First-principles data

InP, phosphorus–carbon defect pair (PIn–CP), charge -1, C3v symmetry, local vibrational mode: the 4th highest of 6, in a phonon gap
functional: r2SCAN
remark: its lab check passed, but had no case like this
isotope shift of the harmonic wavenumber (¹³C in place of ¹²C at the defect's C): -0.4 cm-1

alpha-quartz GeO2, substitutional aluminum impurity at the germanium site (AlGe), net spin 2 μB at charge +1 and 1 μB at charge 0, in a metastable form at charge +1
functional: HSE06
remark: from an extrapolated curve; such values missed their lab check
relaxation energy (charge +1, from the geometry of charge 0): 0.83 eV
Huang Rhys factor (charge +1, from the geometry of charge 0): 23